Al4GaP5 [Imm2]
functional: revPBE+D3(BJ)
theoretical electronic band gap: 1.6 eV

CoNiCu2Al6 [P3m1]
functional: EAM (force field)
isotropic shear modulus μ (Hill approximation): 12.92 GPa
polycrystalline Young's modulus (Hill): 36.97 GPa
single-crystal elastic constant C11: 107.4 GPa
single-crystal elastic constant C12: 97.18 GPa
single-crystal elastic constant C13: 64.56 GPa
single-crystal elastic constant C33: 130.1 GPa

(100) TiHfO4 surface [P-421m], t_film = 9.5 Å
functional: PBE
electron affinity χ: 4.5 eV

AlIn2As3 [I-4m2], point defect v(As) (q = 0) (next to 4 In), 30-atom simulation cell, with respect to the elemental phases
functional: MACE-MPA-0 (machine-learned potential)
defect formation enthalpy ΔH_f: 1.8 eV

TiSnSe4, atomically thin sheet
functional: rSCAN
electronic DOS in a window of about ±0.4 eV centered on the Fermi energy: 0.212 states/eV per atom

(110) AgLiCl2 surface [P4/mmm], t_film = 10.7 Å
functional: HSE06@PBE
theoretical electronic band gap: 3.0 eV

Ni [Fm-3m], (001) surface, 19.3 Å film
functional: PBE
mean nearest-neighbour distance: 2.471 Å
separation of the film's two opposite outermost atomic planes: 17.48 Å
closest atom–atom distance: 2.442 Å

(100) VTaP2 surface [Imm2], t_film = 8.1 Å
functional: PBE
electronic DOS in a window of about ±0.2 eV centered on the Fermi energy: 0.847 states/eV per atom

(001) Zn2MgO3 surface [Immm], t_film = 18.0 Å
functional: PBEsol
electron affinity χ: 4.8 eV

(001) face-centered cubic Pt surface, t_film = 9.9 Å
functional: PBE
mean nearest-neighbour distance: 2.776 Å
separation of the film's two opposite outermost atomic planes: 7.811 Å
closest atom–atom distance: 2.770 Å

GeBi2Te4 [R3m], atomically thin sheet, 2L
functional: rVV10
cleavage energy: 0.5 J m-2

Sn4Au, thin (001)-oriented layer, approximately 10 Å thick, with Bi on the outermost Sn sites
functional: optB88-vdW
work function Φ: 4.1 eV

(11-20) NiCoSi4 surface [R-3m], t_film = 7.5 Å
functional: WC
remark: doubtful: it includes the strain energy of another functional's geometry
surface energy: 1.7 J m-2

GaAl2P2N [Imm2], (100) surface, 5.4 Å film
functional: LDA
electron affinity χ: 5.1 eV

SnP, thin (100)-oriented layer, approximately 12 Å thick, with Al on the outermost Sn sites
functional: rev-vdW-DF2
remark: doubtful
electronic DOS in a window of about ±0.2 eV centered on the Fermi energy: 0.342 states/eV per atom

wurtzite AlAs [P63mc], (11-20) surface, 6.0 Å film
functional: PBEsol
surface energy: 0.8 J m-2

B2 ZnTi, point defect Zn(Ti) (q = 0), simulation box of 32 atoms
functional: WC
theoretical HOMO-LUMO energy gap ΔE_HL: 0.000 eV

NbS2, neutral S vacancy in a sheet, 36-atom cell
functional: optB88-vdW
electronic DOS in a window of about ±0.4 eV centered on the Fermi energy: 0.553 states/eV per atom

(110) Si2CGe surface [Pmn21], t_film = 9.2 Å
functional: r2SCAN
remark: doubtful: it includes the strain energy of another functional's geometry
surface energy: 1.6 J m-2

Si7C [P-43m], point defect v(C) (q = 0), 32-atom simulation cell, Si-rich chemical potentials
functional: PET-OMat-S (machine-learned potential)
defect formation enthalpy ΔH_f: 3.2 eV

(10-10) B6N3AsP2 surface [P31m], t_film = 8.7 Å
functional: PET-OMAD-S (machine-learned potential)
surface energy: 0.0 J m-2

(10-10) wurtzite InSb surface [P63mc], t_film = 4.0 Å
functional: HSE06
valence band maximum below the vacuum level: 5.2 eV
experimental value: InSb (F-43m): ionisation energy = 4.8 eV (sum of gap and electron affinity)

AlGaPAs [Pmm2], point defect O(i) (q = 0), simulation box of 32 atoms
functional: PBE0@PBE
theoretical largest energy gap near the Fermi level: 2.627 eV
theoretical HOMO-LUMO energy gap ΔE_HL: 2.627 eV

SnGeTe3 [P21/c]
functional: optB88-vdW
theoretical electronic band gap: 0.2 eV